Calculated properties

compound  symmetry  case  functional  largest shift of a host atom [Å]
Rh4Cu5  #139  neutral interstitial N, 27-atom cell  r²SCAN  0.115